{"compound": "HfV3Ga2C2", "space_group": "P3m1", "method": "PET-OMAD-S (machine-learned potential)", "Hill shear modulus [GPa]": 107.5, "Young's modulus (Voigt–Reuss–Hill average) [GPa]": 263.0, "C11 [GPa]": 285.2, "C12 [GPa]": 79.61, "C13 [GPa]": 104.5, "C33 [GPa]": 277.0}
{"compound": "Cr6InP", "space_group": "Pm-3", "method": "SevenNet-l3i5 (machine-learned potential)", "Hill shear modulus [GPa]": 78.36, "Young's modulus (Voigt–Reuss–Hill average) [GPa]": 216.6, "C11 [GPa]": 445.1, "C12 [GPa]": 237.6, "C44 [GPa]": 64.86, "VRH Poisson's ratio": 0.382}
{"compound": "CrFePt6", "space_group": "P4/mmm", "method": "PET-OMat-S (machine-learned potential)", "Hill shear modulus [GPa]": 82.55, "Young's modulus (Voigt–Reuss–Hill average) [GPa]": 214.1, "C11 [GPa]": 251.4, "C12 [GPa]": 138.7, "C13 [GPa]": 138.7, "C33 [GPa]": 244.7}
{"compound": "SrSe2", "space_group": "C2/c", "system": "fixed CaSe2 cell", "method": "PET-OMAD-S (machine-learned potential)", "Hill shear modulus [GPa]": 9.01, "Young's modulus (Voigt–Reuss–Hill average) [GPa]": 25.75, "VRH Poisson's ratio": 0.429, "longitudinal sound velocity vl (polycrystalline) [km/s]": 3.628, "S-wave velocity of the polycrystalline material [km/s]": 1.279, "θD from elastic constants [K]": 148.7}
{"compound": "AgGaSe2", "space_group": "P42/m", "system": "on the lattice of AgAlSe2", "method": "PBEsol", "Hill shear modulus [GPa]": 3.45, "Young's modulus (Voigt–Reuss–Hill average) [GPa]": 9.43, "C11 [GPa]": 17.13, "C12 [GPa]": 6.15, "C13 [GPa]": 6.26}
{"compound": "Sc6RuS2", "space_group": "P-62m", "method": "MACE-MPA-0 (machine-learned potential)", "Hill shear modulus [GPa]": 27.91, "Young's modulus (Voigt–Reuss–Hill average) [GPa]": 75.14, "C11 [GPa]": 108.3, "C12 [GPa]": 81.74, "C13 [GPa]": 64.50, "C33 [GPa]": 98.95}
{"compound": "BaRuN3", "space_group": "Cmcm", "method": "PET-OMAD-S (machine-learned potential)", "Hill shear modulus [GPa]": 24.41, "Young's modulus (Voigt–Reuss–Hill average) [GPa]": 66.51, "energy relative to the Pmc21 phase [meV atom⁻¹]": -4.730, "VRH Poisson's ratio": 0.362, "longitudinal sound velocity vl (polycrystalline) [km/s]": 4.368, "S-wave velocity of the polycrystalline material [km/s]": 2.029}
{"compound": "NbW4V5", "space_group": "P4/mmm", "method": "PET-OMat-S (machine-learned potential)", "Hill shear modulus [GPa]": 42.05, "Young's modulus (Voigt–Reuss–Hill average) [GPa]": 118.5, "C11 [GPa]": 315.4, "C12 [GPa]": 176.1, "C13 [GPa]": 166.2, "C33 [GPa]": 306.2}
{"compound": "Ta5Rh", "space_group": "Cmmm", "method": "PET-OMAD-S (machine-learned potential)", "Hill shear modulus [GPa]": 63.46, "Young's modulus (Voigt–Reuss–Hill average) [GPa]": 172.4, "VRH Poisson's ratio": 0.358, "longitudinal sound velocity vl (polycrystalline) [km/s]": 4.176, "S-wave velocity of the polycrystalline material [km/s]": 1.961, "θD from elastic constants [K]": 256.1}
{"compound": "CrCu3", "space_group": "Pm-3m", "method": "PET-OMat-S (machine-learned potential)", "remark": "not the ground state", "Hill shear modulus [GPa]": 38.24, "Young's modulus (Voigt–Reuss–Hill average) [GPa]": 102.5, "C11 [GPa]": 132.7, "C12 [GPa]": 93.56, "C44 [GPa]": 59.78, "VRH Poisson's ratio": 0.340}
{"compound": "WCo3Si4", "space_group": "R3", "method": "PET-OMat-S (machine-learned potential)", "Hill shear modulus [GPa]": 82.93, "Young's modulus (Voigt–Reuss–Hill average) [GPa]": 217.0, "C11 [GPa]": 292.1, "C12 [GPa]": 122.0, "C13 [GPa]": 141.7, "C33 [GPa]": 303.4}
{"compound": "Hg2SnGeBi3P", "space_group": "P1", "method": "PET-MAD-S 1.6 (machine-learned potential)", "Hill shear modulus [GPa]": 11.65, "Young's modulus (Voigt–Reuss–Hill average) [GPa]": 31.31, "VRH Poisson's ratio": 0.344, "longitudinal sound velocity vl (polycrystalline) [km/s]": 2.484, "S-wave velocity of the polycrystalline material [km/s]": 1.213, "θD from elastic constants [K]": 126.8}